Simulation summary

compound	symmetry	case	functional	result
Al2TiO5	Pnnm	on the lattice of Al2SiO5	PBEsol	effective mass of electrons 1.94 m_0
Rb2TlLuCl6	P4/mmm	-	TPSS	calculated minimum direct band gap 1.781 eV